Calculated properties

V4Co2AlB12 [Immm] was studied in r2SCAN meta-GGA, where its total magnetic moment per atom equals 0.00 μB/atom.
AlB$_{4}$O$_{7}$F [Pmmn] was studied in r2SCAN meta-GGA, where its total magnetic moment per atom equals 0.00 μB/atom.
Within r2SCAN meta-GGA, Ag$_{2}$NbO$_{3}$ [Pmma] is found to have a total magnetic moment per atom of 0.00 μB/atom.
Tl$_{5}$Si$_{2}$ [P-3m1] was studied in r2SCAN meta-GGA, where its total magnetic moment per atom equals 0.00 μB/atom.
Mn$_{7}$Ir$_{4}$Ga [I-4m2] was studied in r2SCAN meta-GGA, where its total magnetic moment per atom equals 0.34 μB/atom.
Within r2SCAN meta-GGA, BaMn3RuF11 [P63] (remark: the magnetic order is undecided) is found to have a total magnetic moment per atom of 0.25 μB/atom.
Ge$_{2}$Si$_{2}$Te$_{3}$ [R-3m] was studied in optB86b-vdW, where its total magnetic moment per atom equals 0.00 μB/atom.
TiO [Pm-3m] was studied in r²SCAN+U, where its total magnetic moment per atom equals 0.29 μB/atom.
Within r2SCAN meta-GGA, Sn2GeSi [R3m] is found to have a total magnetic moment per atom of 0.00 μB/atom.
AlCr$_{3}$S$_{4}$ [Pm-3m] was studied in r2SCAN meta-GGA, where its total magnetic moment per atom equals 0.51 μB/atom.
Within r2SCAN meta-GGA, RuPd$_{15}$Be$_{16}$ [Fm-3m] is found to have a total magnetic moment per atom of 0.00 μB/atom.
Li2FeF4 [Pbam] was studied in r²SCANh (remark: the magnetic order is undecided), where its total magnetic moment per atom equals 0.00 μB/atom.
Within rev-vdW-DF2, C$_{14}$H$_{6}$N$_{6}$Se [P-1] is found to have a total magnetic moment per atom of 0.00 μB/atom.
TaSbS4 [C2/m] was studied in r²SCAN+rVV10, where its total magnetic moment per atom equals 0.00 μB/atom.
Within r2SCAN meta-GGA, Ti$_{2}$TaMn$_{3}$Ge$_{3}$ [Amm2] is found to have a total magnetic moment per atom of 0.90 μB/atom.
Within r2SCAN meta-GGA, K$_{4}$CdSF$_{4}$ [I4/mmm] is found to have a total magnetic moment per atom of 0.00 μB/atom.
Within r²SCAN+rVV10, Ni$_{3}$PdSb$_{3}$ [P6$_{3}$/mmc] is found to have a total magnetic moment per atom of 0.00 μB/atom.
Lu$_{2}$O$_{3}$ [Pnma] was studied in r2SCAN meta-GGA, where its total magnetic moment per atom equals 0.00 μB/atom.
Within r2SCAN meta-GGA, ZrReB$_{4}$ [Cmmm] is found to have a total magnetic moment per atom of 0.00 μB/atom.
Within r2SCAN meta-GGA, Sc$_{2}$HfSi [I-4] (remark: the magnetic order is undecided) is found to have a total magnetic moment per atom of 0.26 μB/atom.
Within r²SCAN+rVV10, ZrNb$_{2}$O$_{7}$ [P2$_{1}$/c] is found to have a total magnetic moment per atom of 0.00 μB/atom.
Within r2SCAN meta-GGA, Mg3Si9B36C [R3m] is found to have a total magnetic moment per atom of 0.00 μB/atom.
Zn2CrS4 [R3m] was studied in r²SCAN+rVV10, where its total magnetic moment per atom equals 0.29 μB/atom.
CuPt$_{2}$ScO$_{6}$ [Pm] was studied in r2SCAN meta-GGA (remark: the magnetic order is undecided), where its total magnetic moment per atom equals 0.00 μB/atom.
Cu3In2Ga3P2S6 [P-4m2] was studied in r²SCAN+rVV10, where its total magnetic moment per atom equals 0.00 μB/atom.
Within r2SCAN meta-GGA, PdTi$_{4}$N$_{3}$ [P6$_{3}$/mmc] is found to have a total magnetic moment per atom of 0.00 μB/atom.
InTa$_{3}$N$_{6}$ [Pbca] was studied in r2SCAN meta-GGA, where its total magnetic moment per atom equals 0.00 μB/atom.
Within r²SCAN+U, Zn$_{2}$FeScO$_{5}$ [P3m1] is found to have a total magnetic moment per atom of 0.00 μB/atom.
Within r2SCAN meta-GGA, Ti$_{6}$MnGe [R3m] is found to have a total magnetic moment per atom of 0.00 μB/atom.
Within r2SCAN meta-GGA, ZnAl$_{2}$S$_{4}$ [P2$_{1}$] is found to have a total magnetic moment per atom of 0.00 μB/atom.
ScZrTa$_{3}$C$_{5}$ [I4mm] was studied in r2SCAN meta-GGA, where its total magnetic moment per atom equals 0.00 μB/atom.
Within HSE06 hybrid DFT, Mg$_{3}$Al$_{3}$N$_{5}$ [P2/m] is found to have a total magnetic moment per atom of 0.00 μB/atom.